Computed values

LiZrIrSn [#216] by TM -> hole effective mass (harmonic mean over directions) 0.666 m0